Calculated properties

At the r²SCAN level, Hf4In2CN (space group P-3m1) shows a volume of 17.1 Å³/atom.
At the r²SCAN level, La4Mg3Ag10 (space group Cmce) shows a volume of 22.7 Å³/atom.